Calculated properties

hybrid DFT (HSE06) gives a Mn–Be defect pair (Mn_Ga–Be_i) in wurtzite gallium(III) nitride (charge +2, spin 2, about Cs symmetry, nucleus: Ga with 4 N at 1.94 to 1.98 Å, 3.15 Å from the atom with the most spin, mean of 2 alike) a quadrupole coupling eQVzz/h of ⁶⁹Ga of 8.58 MHz, a field-gradient asymmetry η of 0.56, a net spin on the atom (in its Voronoi cell) of 0.002 electrons and a net s spin on the atom (in its PAW sphere) of 0.002 electrons.